Relaxed structures from a DFT study of these cases:
- a C vacancy with added 3 H near the interface of nitrided SiO2 on the polar faces of 4H-SiC
- a C vacancy near the interface of nitrided SiO2 on the polar faces of 4H-SiC

They can include metastable forms and reference structures, such as a clean host or a free molecule. Learned potentials proposed many of the starting structures, and made any amorphous part.

A periodic cell (C82H6N13O62Si122, charge +3), relaxed in r2SCAN:
285
Lattice="11.0972 0 0 -0.4268 11.089 0 -0.4669 -0.38 26.8402" pbc="T T T"
C 7.977 0.713 0.531
C 2.018 2.071 0.703
C 6.34 6.525 0.741
C 3.281 7.298 0.677
C 0.203 7.963 0.669
C 10.122 2.951 0.78
C 1.211 5.073 0.85
N 4.999 1.391 0.911
N 8.368 8.798 0.875
N 5.401 9.579 0.852
N 2.444 10.264 0.932
N 10.535 10.984 0.886
N 7.089 3.62 0.963
N 4.188 4.298 0.964
N 9.245 5.837 1.002
Si 5.024 7.863 1.245
Si 7.098 10.021 1.223
Si 1.569 0.338 1.328
Si 9.718 1.149 1.276
Si 6.676 1.914 1.322
Si 3.749 2.602 1.329
Si 1.989 8.563 1.302
Si 10.039 9.301 1.264
Si 4.134 10.771 1.328
Si 0.756 3.346 1.394
Si 8.771 4.147 1.403
Si 5.837 4.79 1.412
Si 2.94 5.528 1.401
Si -0.163 6.264 1.441
Si 8.045 7.089 1.381
C 1.568 0.392 3.233
C 9.671 1.146 3.194
C 6.702 1.871 3.228
C 3.708 2.607 3.242
C 4.991 7.783 3.18
C 1.988 8.509 3.213
C 10.117 9.252 3.194
C 7.124 10.039 3.171
C 4.139 10.745 3.23
C 0.737 3.354 3.274
C 8.823 4.101 3.287
C 5.85 4.84 3.293
C 2.878 5.576 3.283
C -0.126 6.304 3.305
C 7.976 7.071 3.27
Si 6.277 0.153 3.841
Si 3.284 0.884 3.845
Si 0.282 1.625 3.833
Si 6.694 8.31 3.832
Si 3.708 9.015 3.824
Si 0.713 9.748 3.831
Si 8.831 10.499 3.815
Si 8.398 2.367 3.861
Si 5.421 3.102 3.869
Si 2.447 3.843 3.878
Si 10.537 4.58 3.889
Si 7.55 5.343 3.897
Si 4.579 6.076 3.878
Si 1.586 6.797 3.875
Si 9.684 7.554 3.88
C 0.274 1.638 5.733
C 0.72 9.748 5.748
C 8.832 10.492 5.745
C 6.282 0.151 5.759
C 3.286 0.888 5.757
C 8.401 2.366 5.776
C 5.428 3.106 5.781
C 2.44 3.848 5.785
C 10.533 4.595 5.789
C 7.55 5.34 5.795
C 4.576 6.075 5.784
C 1.582 6.799 5.783
C 9.684 7.555 5.787
C 6.691 8.294 5.762
C 3.711 9.014 5.75
Si 1.553 0.402 6.285
Si 0.714 3.363 6.337
Si 4.152 10.742 6.341
Si 9.675 1.124 6.356
Si 6.7 1.869 6.389
Si 3.727 2.614 6.359
Si 8.82 4.1 6.38
Si 5.847 4.838 6.398
Si 2.875 5.578 6.386
Si -0.134 6.327 6.385
Si 7.974 7.063 6.395
Si 4.993 7.794 6.389
Si 2.006 8.519 6.361
Si 10.113 9.274 6.383
Si 7.126 10.007 6.378
C 1.541 0.43 8.172
C 9.678 1.117 8.266
C 6.694 1.867 8.308
C 3.721 2.616 8.293
C 0.698 3.383 8.268
C 8.815 4.105 8.273
C 5.843 4.828 8.309
C 2.878 5.578 8.292
C -0.132 6.337 8.288
C 7.983 7.057 8.31
C 4.993 7.784 8.31
C 2.007 8.526 8.293
C 10.126 9.282 8.315
C 7.124 9.999 8.301
C 4.153 10.74 8.261
Si 1.987 2.149 8.664
Si 2.408 10.291 8.702
Si 10.059 2.849 8.836
Si -0.119 -0.079 8.894
Si 7.977 0.629 8.915
Si 4.993 1.357 8.916
Si 7.122 3.598 8.922
Si 4.147 4.343 8.94
Si 1.164 5.132 8.865
Si 9.268 5.82 8.918
Si 6.278 6.551 8.936
Si 3.294 7.297 8.937
Si 0.306 8.048 8.935
Si 8.415 8.779 8.932
Si 5.417 9.497 8.921
H 2.239 10.536 10.149
H 2.484 1.178 10.153
C 10.082 2.825 10.699
C 1.184 5.092 10.743
C 7.989 0.612 10.834
C 2.11 1.982 10.826
C 7.138 3.574 10.831
C 9.293 5.802 10.835
C 6.295 6.527 10.847
C 8.442 8.771 10.845
C -0.082 -0.097 10.858
C 4.967 1.3 10.852
C 4.163 4.299 10.868
C 3.308 7.242 10.872
C 0.343 8.052 10.874
C 5.424 9.451 10.854
Si 0.696 3.356 11.112
Si 8.864 4.064 11.438
Si 9.672 1.155 11.452
Si 6.719 1.854 11.466
Si 3.776 2.593 11.539
Si 5.886 4.808 11.497
Si 2.865 5.499 11.511
Si -0.105 6.264 11.502
Si 8.007 7.036 11.452
Si 5.017 7.712 11.523
Si 10.138 9.264 11.517
H 2.82 9.778 11.535
Si 7.154 9.978 11.482
Si 2.02 8.311 11.641
Si 4.315 10.691 11.611
Si 1.281 0.636 11.811
C 0.782 3.238 12.845
C 6.698 1.857 13.333
C 8.017 7.034 13.315
C 9.733 1.147 13.352
C 3.719 2.58 13.42
C 8.919 4.024 13.353
C 5.926 4.804 13.408
C 2.839 5.465 13.443
C -0.102 6.218 13.449
C 4.989 7.69 13.442
C 10.135 9.285 13.418
C 7.128 9.983 13.37
C 4.167 10.677 13.445
C 1.989 8.423 13.467
C 1.608 0.367 13.615
Si 2.242 3.703 13.899
Si -0.364 4.357 13.873
Si 7.682 5.31 13.948
Si 6.305 0.144 14.026
Si 0.327 1.831 13.985
Si 8.415 2.343 13.957
Si 5.461 3.113 14.05
Si 9.686 7.547 13.997
Si 6.724 8.231 14.01
Si 3.718 8.926 14.02
Si 8.818 10.523 13.99
Si 3.38 0.873 14.092
Si 4.576 5.925 14.089
Si 1.58 6.664 14.167
Si 0.722 9.664 14.165
C 0.751 3.305 15.185
H 6.73 8.232 15.488
O 8.428 2.18 15.586
O 7.978 5.415 15.551
O 3.506 8.895 15.626
O 8.587 10.734 15.611
N 6.344 0.404 15.744
O 3.677 0.956 15.696
O 4.556 5.647 15.713
N 9.521 7.739 15.694
N 5.416 3.091 15.79
N 1.65 6.733 15.916
N 0.755 9.37 15.88
Si 7.968 0.751 16.261
H 0.718 3.299 16.273
Si 5.102 1.461 16.37
Si 2.154 8.373 16.38
Si 9.002 6.278 16.472
O 10.379 5.398 16.703
Si 5.027 4.486 16.786
Si -0.623 8.733 16.764
Si 0.619 6.198 17.246
O 6.138 5.175 17.734
O 7.953 0.88 17.823
O 3.912 3.907 17.838
O 8.236 6.749 17.772
O 0.035 7.633 17.759
O 2.615 8.34 17.889
O 9.75 9.656 17.858
O 4.951 1.523 17.969
Si 6.885 6.35 18.568
O 1.171 5.605 18.653
O 5.973 7.68 18.696
O 0.302 0.607 18.82
Si 4.002 2.585 18.803
O 2.534 1.948 18.966
Si 7.634 0.382 19.337
O 6.039 10.339 19.334
Si 10.021 10.447 19.254
Si 2.489 8.817 19.426
O 2.089 10.381 19.37
Si 1.737 0.701 19.582
O 9.018 -0.255 19.822
Si 5.559 8.833 19.77
O 7.447 5.805 19.962
O 3.972 8.759 20.04
O 10.154 6.199 20.134
Si 0.694 6.336 20.081
O 1.445 7.796 20.135
O 7.42 1.736 20.175
O 4.627 2.846 20.248
O -0.36 9.775 20.573
Si 8.816 5.518 20.789
O 8.933 3.893 20.899
O 1.429 0.83 21.175
O 6.275 8.438 21.151
Si 7.926 2.713 21.384
O 1.207 5.597 21.422
Si 5.128 2.631 21.773
Si 0.217 10.646 21.846
O 6.553 3.385 21.942
O 5.416 1.077 22.149
O 8.583 6.164 22.237
O 7.581 10.445 22.174
O 8.67 1.839 22.529
Si 6.609 9.21 22.518
O 10.529 0.024 22.777
O 3.977 3.137 22.769
O 1.268 9.878 22.809
Si 8.98 0.324 23.014
Si 1.303 5.771 23.023
O 5.287 9.8 23.229
O 2.364 6.918 23.437
Si 5.265 0.23 23.521
Si 7.727 6.629 23.505
O 7.338 8.184 23.484
O 1.824 4.375 23.617
O 6.394 5.72 23.658
O -0.096 6.146 23.729
O 3.709 0.221 23.878
Si 3.191 3.665 24.066
Si 2.033 10.346 24.167
O 8.637 0.01 24.584
O 4.594 7.322 24.731
O 6.136 0.858 24.762
O 4.212 4.678 24.809
Si 5.303 5.864 24.828
O 8.628 6.54 24.826
Si 2.995 7.523 24.786
O 2.569 9.053 24.954
O 1.495 0.123 25.129
O 2.665 2.522 25.088
Si 10.122 6.061 25.081
O -0.058 2.162 25.193
O 8.256 2.378 25.34
Si 7.595 0.872 25.488
O 9.984 4.479 25.457
Si 1.418 1.652 25.658
Si 9.727 2.919 25.79
O 2.511 6.692 26.111
O -0.286 7.153 26.111
O 6.154 5.858 26.204
H 0.789 4.703 26.599

A periodic cell (C82H6N13O62Si122, net moment 1 μB), relaxed in r2SCAN:
285
Lattice="11.0972 0 0 -0.4268 11.089 0 -0.4669 -0.38 26.8402" pbc="T T T"
C 7.977 0.701 0.539
C 2.018 2.06 0.709
C 3.28 7.288 0.69
C 0.201 7.949 0.682
C 10.121 2.94 0.791
C 6.335 6.515 0.753
N 4.998 1.377 0.916
C 1.209 5.06 0.855
N 8.367 8.785 0.881
N 5.4 9.565 0.86
N 2.443 10.25 0.934
N 10.535 10.971 0.89
N 7.088 3.608 0.967
N 4.188 4.285 0.966
N 9.242 5.824 1.001
Si 7.097 10.006 1.248
Si 9.72 1.135 1.3
Si 6.673 1.903 1.346
Si 5.022 7.852 1.275
Si 1.988 8.55 1.325
Si 10.038 9.289 1.289
Si 1.569 0.324 1.352
Si 3.751 2.589 1.354
Si 0.757 3.335 1.416
Si 8.769 4.136 1.426
Si 5.835 4.776 1.433
Si 2.939 5.514 1.419
Si 8.042 7.076 1.401
Si 4.133 10.757 1.353
Si -0.166 6.25 1.459
C 1.57 0.379 3.24
C 9.673 1.133 3.203
C 6.703 1.857 3.237
C 3.707 2.592 3.25
C 4.989 7.771 3.192
C 1.987 8.495 3.22
C 10.117 9.238 3.202
C 7.124 10.027 3.179
C 4.138 10.732 3.239
C 0.739 3.338 3.281
C 8.824 4.088 3.294
C 5.85 4.827 3.3
C 2.878 5.561 3.286
C -0.128 6.287 3.309
C 7.974 7.056 3.277
Si 8.832 10.487 3.84
Si 6.274 0.14 3.868
Si 3.283 0.87 3.876
Si 0.287 1.61 3.865
Si 8.399 2.353 3.884
Si 5.419 3.088 3.896
Si 2.447 3.826 3.906
Si 10.54 4.562 3.916
Si 7.55 5.328 3.92
Si 4.577 6.061 3.901
Si 1.584 6.78 3.894
Si 9.684 7.539 3.902
Si 6.694 8.296 3.857
Si 3.707 9.004 3.851
Si 0.714 9.736 3.859
C 0.281 1.619 5.747
C 6.278 0.138 5.769
C 3.286 0.873 5.768
C 8.404 2.352 5.78
C 5.426 3.092 5.787
C 2.442 3.829 5.791
C 10.541 4.571 5.796
C 7.552 5.325 5.802
C 4.575 6.061 5.791
C 1.581 6.777 5.778
C 9.684 7.538 5.791
C 6.69 8.281 5.769
C 3.709 9 5.758
C 0.722 9.735 5.754
C 8.832 10.48 5.751
Si 1.56 0.388 6.345
Si 9.683 1.112 6.388
Si 6.702 1.859 6.413
Si 3.721 2.596 6.408
Si 0.727 3.337 6.399
Si 8.828 4.084 6.405
Si 5.847 4.822 6.421
Si 2.87 5.557 6.41
Si -0.132 6.303 6.407
Si 7.975 7.05 6.418
Si 4.99 7.782 6.415
Si 2.002 8.495 6.383
Si 10.116 9.259 6.407
Si 7.126 9.997 6.404
Si 4.145 10.729 6.384
C 1.554 0.398 8.201
C 9.687 1.106 8.273
C 6.702 1.86 8.306
C 3.727 2.596 8.292
C 0.728 3.339 8.282
C 8.824 4.09 8.28
C 5.845 4.819 8.312
C 2.874 5.555 8.292
C -0.133 6.31 8.288
C 7.981 7.047 8.314
C 4.989 7.776 8.314
C 2.003 8.485 8.269
C 10.124 9.264 8.308
C 7.125 9.994 8.302
C 4.145 10.728 8.285
Si 2.396 10.243 8.756
Si -0.109 -0.097 8.928
Si 7.985 0.629 8.936
Si 4.995 1.36 8.943
Si 2.022 2.079 8.883
Si 10.09 2.84 8.868
Si 7.129 3.591 8.938
Si 1.159 5.092 8.892
Si 9.268 5.806 8.935
Si 6.272 6.545 8.948
Si 0.302 8.024 8.948
Si 8.417 8.775 8.945
Si 4.141 4.319 8.951
Si 3.284 7.271 8.955
Si 5.417 9.494 8.951
H 2.067 10.254 10.185
C 2.023 2.093 10.75
C 10.083 2.84 10.721
C -0.091 -0.089 10.85
C 7.995 0.632 10.837
C 5.012 1.365 10.841
C 7.144 3.599 10.836
C 1.161 5.107 10.76
C 9.278 5.804 10.84
C 6.283 6.54 10.846
C 8.439 8.78 10.844
C 4.153 4.303 10.863
C 3.292 7.21 10.867
C 0.304 8.023 10.867
C 5.439 9.476 10.855
Si 0.72 3.348 11.169
Si 9.711 1.151 11.448
Si 8.866 4.069 11.446
Si 7.998 7.049 11.447
H 2.975 9.55 11.386
H 2.989 0 11.534
Si 6.711 1.875 11.453
Si 3.703 2.583 11.47
Si 5.867 4.816 11.485
Si 2.85 5.505 11.499
Si -0.116 6.277 11.5
Si 4.99 7.74 11.501
Si 10.146 9.287 11.492
Si 7.14 9.996 11.469
Si 4.215 10.738 11.55
Si 1.533 0.496 11.636
Si 2.001 8.371 11.6
C 0.726 3.322 12.899
C 9.721 1.175 13.349
C 6.685 1.88 13.328
C 8.001 7.057 13.313
C 3.683 2.596 13.389
C 8.898 4.053 13.367
C 5.902 4.827 13.401
C 2.824 5.491 13.445
C 4.969 7.717 13.427
C 10.122 9.311 13.407
C 7.119 10.008 13.361
C 4.156 10.704 13.435
C -0.13 6.252 13.459
C 1.963 8.445 13.465
C 1.557 0.438 13.613
Si 8.404 2.362 13.941
Si 2.208 3.731 13.91
Si -0.381 4.391 13.916
Si 7.658 5.33 13.936
Si 6.272 0.158 13.992
Si 0.336 1.856 13.965
Si 5.421 3.123 14.003
Si 9.677 7.581 13.977
Si 6.702 8.261 13.985
Si 3.691 8.967 13.981
Si 8.812 10.556 13.964
Si 3.333 0.885 14.064
Si 4.552 5.957 14.066
Si 1.561 6.703 14.137
Si 0.715 9.736 14.126
C 0.718 3.336 15.226
H 6.71 8.252 15.466
O 8.405 2.203 15.583
O 7.94 5.452 15.554
O 3.5 8.907 15.607
O 8.575 10.748 15.603
N 6.328 0.42 15.732
O 3.655 0.978 15.685
O 4.554 5.684 15.709
N 9.506 7.769 15.691
N 5.385 3.11 15.766
N 1.624 6.757 15.912
N 0.742 9.405 15.871
Si 7.95 0.767 16.223
Si 5.082 1.475 16.328
H 0.703 3.324 16.314
Si 2.136 8.402 16.334
Si 8.974 6.317 16.452
Si 5.008 4.499 16.745
O 10.334 5.432 16.741
Si -0.625 8.76 16.737
Si 0.593 6.233 17.22
O 6.115 5.17 17.734
O 7.952 0.882 17.802
O 3.904 3.932 17.835
O 8.207 6.781 17.768
O 0.015 7.665 17.766
O 4.939 1.538 17.945
O 2.592 8.377 17.862
O 9.744 9.677 17.856
Si 6.862 6.352 18.541
O 1.148 5.634 18.643
O 5.939 7.676 18.702
O 0.28 0.642 18.835
Si 3.998 2.598 18.768
O 2.524 1.973 18.971
Si 10.005 10.467 19.237
Si 7.626 0.39 19.298
O 6.033 10.342 19.331
Si 2.467 8.839 19.389
O 2.067 10.405 19.376
Si 1.724 0.729 19.573
O 9.005 -0.235 19.823
Si 5.534 8.841 19.754
O 7.424 5.814 19.95
O 3.947 8.785 20.027
O 10.132 6.221 20.137
Si 0.674 6.367 20.052
O 1.432 7.823 20.13
O 7.4 1.737 20.158
O 4.614 2.837 20.234
O -0.379 9.799 20.57
Si 8.794 5.525 20.766
O 8.916 3.897 20.88
O 6.238 8.446 21.148
O 1.419 0.855 21.175
Si 7.91 2.712 21.359
O 1.181 5.629 21.407
Si 5.117 2.625 21.751
Si 0.207 10.667 21.834
O 6.54 3.385 21.926
O 5.417 1.076 22.149
O 8.562 6.146 22.23
O 7.583 10.431 22.173
O 8.65 1.838 22.51
Si 6.597 9.206 22.511
O 10.521 0.042 22.776
O 3.971 3.126 22.761
O 1.257 9.897 22.8
Si 8.967 0.328 23.009
Si 1.282 5.777 23.007
O 5.29 9.807 23.241
O 2.339 6.92 23.441
Si 5.266 0.237 23.526
Si 7.715 6.614 23.501
O 7.321 8.168 23.47
O 1.817 4.374 23.576
O 6.384 5.705 23.664
O -0.112 6.132 23.732
O 3.707 0.227 23.872
Si 3.175 3.662 24.049
Si 2.028 10.355 24.159
O 8.623 0.01 24.577
O 4.581 7.317 24.695
O 6.134 0.864 24.766
O 4.192 4.679 24.791
Si 5.288 5.861 24.83
O 8.621 6.534 24.818
Si 2.984 7.522 24.787
O 2.567 9.057 24.933
O 1.492 0.127 25.122
O 2.644 2.526 25.072
Si 10.113 6.051 25.093
O -0.063 2.158 25.2
O 8.257 2.368 25.343
Si 7.592 0.864 25.508
O 9.972 4.467 25.453
Si 1.413 1.65 25.675
Si 9.724 2.91 25.813
O 2.517 6.697 26.114
O -0.295 7.146 26.113
O 6.128 5.863 26.205
H 0.788 4.689 26.605

A periodic cell (C82H6N13O62Si122, charge +2, net moment 1 μB), relaxed in r2SCAN:
285
Lattice="11.0972 0 0 -0.4268 11.089 0 -0.4669 -0.38 26.8402" pbc="T T T"
C 7.977 0.71 0.533
C 2.018 2.068 0.705
C 6.338 6.522 0.744
C 3.28 7.295 0.68
C 0.203 7.959 0.672
C 10.122 2.948 0.783
N 4.998 1.387 0.912
C 1.21 5.069 0.851
N 8.368 8.794 0.876
N 5.4 9.575 0.855
N 2.443 10.259 0.933
N 10.535 10.98 0.887
N 7.088 3.616 0.963
N 4.187 4.294 0.965
N 9.244 5.833 1.001
Si 7.098 10.017 1.23
Si 1.568 0.334 1.336
Si 9.718 1.145 1.284
Si 6.675 1.911 1.329
Si 3.749 2.598 1.337
Si 5.023 7.86 1.254
Si 1.988 8.559 1.309
Si 10.039 9.298 1.271
Si 4.134 10.767 1.336
Si 0.756 3.343 1.401
Si 8.77 4.144 1.41
Si 5.836 4.786 1.418
Si 2.939 5.524 1.407
Si -0.164 6.26 1.446
Si 8.044 7.085 1.387
C 1.568 0.389 3.235
C 9.67 1.142 3.196
C 6.702 1.867 3.231
C 3.707 2.602 3.245
C 4.99 7.779 3.183
C 1.987 8.505 3.215
C 10.117 9.248 3.196
C 7.124 10.035 3.173
C 4.138 10.741 3.233
C 0.737 3.35 3.276
C 8.822 4.097 3.288
C 5.849 4.836 3.294
C 2.877 5.572 3.284
C -0.126 6.299 3.305
C 7.975 7.066 3.272
Si 6.275 0.149 3.85
Si 0.283 1.621 3.842
Si 6.694 8.306 3.84
Si 3.708 9.012 3.832
Si 0.713 9.745 3.84
Si 8.831 10.495 3.822
Si 3.283 0.879 3.856
Si 8.397 2.363 3.868
Si 5.42 3.098 3.877
Si 2.447 3.838 3.886
Si 10.536 4.575 3.896
Si 7.55 5.338 3.904
Si 4.579 6.072 3.885
Si 1.585 6.793 3.881
Si 9.684 7.549 3.886
C 0.274 1.633 5.736
C 8.832 10.488 5.745
C 6.28 0.146 5.762
C 3.285 0.883 5.762
C 8.4 2.362 5.777
C 5.426 3.101 5.783
C 2.439 3.843 5.786
C 10.533 4.59 5.789
C 7.549 5.334 5.796
C 4.575 6.07 5.786
C 1.582 6.794 5.783
C 9.683 7.549 5.787
C 6.691 8.289 5.763
C 3.711 9.009 5.753
C 0.72 9.745 5.75
Si 1.551 0.398 6.305
Si 0.714 3.357 6.35
Si 9.676 1.119 6.367
Si 6.699 1.865 6.397
Si 3.724 2.608 6.374
Si 8.82 4.095 6.388
Si 5.846 4.832 6.406
Si 2.874 5.572 6.394
Si -0.134 6.321 6.391
Si 7.974 7.059 6.402
Si 4.993 7.79 6.397
Si 2.006 8.514 6.369
Si 10.113 9.269 6.39
Si 7.127 10.003 6.386
Si 4.15 10.737 6.355
C 1.538 0.426 8.183
C 9.678 1.112 8.265
C 6.692 1.864 8.309
C 3.716 2.611 8.294
C 0.697 3.378 8.264
C 8.816 4.1 8.275
C 5.842 4.823 8.31
C 2.878 5.572 8.292
C -0.131 6.33 8.287
C 7.983 7.051 8.31
C 4.995 7.78 8.311
C 2.008 8.518 8.288
C 10.126 9.275 8.307
C 7.127 9.996 8.299
C 4.153 10.733 8.268
Si 1.98 2.145 8.708
Si 2.405 10.283 8.723
Si 10.063 2.844 8.847
Si -0.125 -0.088 8.916
Si 7.978 0.628 8.925
Si 4.989 1.353 8.926
Si 7.122 3.593 8.928
Si 4.145 4.335 8.947
Si 1.163 5.123 8.874
Si 9.269 5.815 8.923
Si 6.278 6.546 8.94
Si 3.294 7.289 8.943
Si 0.306 8.044 8.936
Si 8.418 8.775 8.936
Si 5.424 9.493 8.931
H 2.547 1.215 10.161
H 2.183 10.514 10.179
C 10.088 2.822 10.703
C 1.184 5.081 10.745
C 7.988 0.618 10.835
C 2.096 1.981 10.824
C 7.14 3.571 10.832
C 9.297 5.8 10.835
C 6.298 6.521 10.847
C 8.449 8.763 10.843
C -0.118 -0.098 10.852
C 4.958 1.292 10.854
C 4.163 4.292 10.872
C 3.312 7.232 10.87
C 0.351 8.052 10.867
C 5.457 9.446 10.854
Si 0.707 3.326 11.13
Si 8.871 4.058 11.44
H 2.972 9.701 11.447
Si 9.696 1.142 11.451
Si 6.714 1.846 11.464
Si 3.759 2.584 11.544
Si 5.886 4.803 11.497
Si 2.863 5.495 11.51
Si -0.096 6.263 11.501
Si 8.011 7.035 11.451
Si 5.023 7.712 11.518
Si 10.143 9.272 11.504
Si 7.167 9.981 11.477
Si 2.03 8.33 11.628
Si 4.307 10.668 11.601
Si 1.448 0.404 11.743
C 0.78 3.273 12.86
C 9.735 1.16 13.346
C 6.697 1.864 13.331
C 8.02 7.041 13.314
C 3.712 2.587 13.427
C 8.921 4.034 13.353
C 5.925 4.809 13.408
C 2.842 5.479 13.443
C -0.102 6.236 13.445
C 4.992 7.699 13.438
C 10.139 9.296 13.414
C 7.133 9.992 13.366
C 4.163 10.685 13.441
C 1.991 8.45 13.457
C 1.575 0.409 13.657
Si 8.422 2.348 13.947
Si 2.23 3.719 13.911
Si -0.356 4.371 13.88
Si 7.683 5.315 13.944
Si 6.3 0.149 14.015
Si 0.345 1.842 13.965
Si 5.455 3.115 14.041
Si 9.692 7.562 13.989
Si 6.727 8.242 14.002
Si 3.718 8.94 14.01
Si 8.826 10.541 13.979
Si 3.355 0.875 14.093
Si 4.575 5.935 14.083
Si 1.58 6.681 14.152
Si 0.723 9.704 14.165
C 0.732 3.33 15.193
H 6.733 8.239 15.481
O 8.423 2.189 15.582
O 7.97 5.426 15.551
O 3.509 8.895 15.621
O 8.591 10.74 15.607
N 6.346 0.406 15.74
O 3.681 0.957 15.699
O 4.56 5.656 15.712
N 9.524 7.747 15.692
N 5.417 3.095 15.788
N 1.645 6.742 15.909
N 0.758 9.377 15.884
Si 7.971 0.757 16.246
H 0.697 3.332 16.28
Si 5.105 1.463 16.36
Si 2.154 8.38 16.368
Si 8.996 6.291 16.465
O 10.365 5.41 16.721
Si 5.027 4.488 16.775
Si -0.618 8.739 16.757
Si 0.614 6.208 17.235
O 6.134 5.175 17.736
O 7.959 0.881 17.814
O 3.914 3.913 17.838
O 8.227 6.765 17.767
O 0.036 7.641 17.763
O 2.619 8.34 17.881
O 9.752 9.659 17.859
O 4.956 1.527 17.965
O 1.17 5.613 18.647
Si 6.88 6.354 18.558
O 5.962 7.681 18.697
O 0.294 0.619 18.827
Si 4.005 2.587 18.791
O 2.535 1.951 18.963
Si 10.017 10.452 19.249
Si 7.635 0.385 19.321
O 6.039 10.343 19.33
Si 2.486 8.821 19.412
O 2.079 10.383 19.359
Si 1.736 0.706 19.575
O 9.014 -0.253 19.822
Si 5.553 8.839 19.763
O 7.444 5.813 19.957
O 3.967 8.772 20.039
O 10.152 6.205 20.133
Si 0.693 6.344 20.068
O 1.446 7.803 20.134
O 7.418 1.736 20.168
O 4.622 2.842 20.244
O -0.365 9.781 20.573
Si 8.812 5.522 20.779
O 8.929 3.896 20.891
O 6.269 8.443 21.147
O 1.436 0.832 21.173
Si 7.923 2.714 21.374
O 1.202 5.606 21.415
Si 5.126 2.628 21.766
Si 0.217 10.652 21.841
O 6.55 3.385 21.935
O 5.419 1.076 22.149
O 8.58 6.159 22.234
O 7.584 10.443 22.175
O 8.665 1.842 22.523
Si 6.608 9.21 22.514
O 10.531 0.035 22.773
O 3.978 3.132 22.768
O 1.265 9.882 22.808
Si 8.98 0.329 23.012
Si 1.299 5.773 23.016
O 5.29 9.801 23.232
O 2.358 6.918 23.438
Si 5.267 0.231 23.522
Si 7.726 6.625 23.502
O 7.336 8.179 23.478
O 1.825 4.375 23.603
O 6.393 5.717 23.659
O -0.099 6.141 23.729
O 3.71 0.222 23.876
Si 3.188 3.664 24.061
Si 2.033 10.348 24.165
O 8.638 0.014 24.582
O 4.591 7.321 24.72
O 6.137 0.858 24.762
O 4.208 4.679 24.803
Si 5.3 5.864 24.828
O 8.628 6.539 24.822
Si 2.993 7.523 24.786
O 2.569 9.054 24.948
O 1.496 0.125 25.127
O 2.66 2.524 25.084
Si 10.121 6.058 25.083
O -0.059 2.162 25.195
O 8.257 2.376 25.341
Si 7.596 0.87 25.493
O 9.981 4.476 25.456
Si 1.417 1.652 25.663
Si 9.727 2.917 25.797
O 2.514 6.693 26.112
O -0.288 7.151 26.111
O 6.148 5.86 26.204
H 0.789 4.699 26.601
